Simulation summary

r2SCAN gives Ti6ON5 (C2/m) a bare plasma frequency ωpl of 4.81 eV, a root mean square (RMS) electron velocity on the Fermi surface of 4.12 ×10⁵ m/s, a λ × ρ0 of 9.55 ×10⁻¹⁶ Ω m², a minimum unscreened plasma frequency of 3.98 eV, an ωp,max of 5.24 eV and a figure of merit ρλ along the optimal transport axis of 8.36 ×10⁻¹⁶ Ω m².